DFT results

PaCu2F8 (I-42m) by HSE06 => calculated bandgap 0.2 eV
HfAl4C4 (P-3m1) by r2SCAN + SOC (remark: The undoped crystal's own electrons and holes change the coefficient by 10 μV/K or more up to 10²¹ per cm³ at 300 K, up to 10²¹ at 600 K and up to 10²¹ at 900 K, and the second set's often at heavier doping and lower temperature too. Those values, of which some even have their sign reversed, hang on the overlap, and on giving electrons and holes the same relaxation time. r2SCAN can close a real gap) => S_undoped(900 K) -1 μV K⁻¹
In5Ir2Sr (Immm) by r²SCAN => magnitude of C_Q(Ir) 191 MHz, highest nuclear quadrupole resonance frequency of iridium 107 MHz
Ba5Sb3 (P63/mcm) by r2SCAN+rVV10 => m_e* in the ab plane 1.1 m₀, electron effective mass along [001] 0.38 m₀
Al4CdSb4S (R3m) by r2SCAN+rVV10 => rms displacement of Cd along c at 298 K 0.117 Å, u_rms,⊥c(Cd, 298 K) 0.138 Å, rms displacement of Al along c at 298 K 0.109 Å, u_rms,⊥c(Al, 298 K) 0.111 Å, rms displacement of Sb along c at 298 K 0.104 Å, u_rms,⊥c(Sb, 298 K) 0.105 Å
NiCoSc (Imma) by r2SCAN + SOC => orbital contribution to the Sc magnetic moment with spins oriented along the c axis -0.007 μ_B
Bi3LuO6 (R-3), fluorine incorporated on the oxygen sublattice (F_O), frac. coords [0.02, 0.17, 0.87], Wyckoff symbol 18f by r2SCAN with HSE06 band edges => donor ionization energy (+/0) 0.81 eV
LiAlGe (F-43m), interstitial H by DD-RSH-CAM => E(+/-) - E_VBM 0.13 eV, E_CBM - E(+/-) 0.23 eV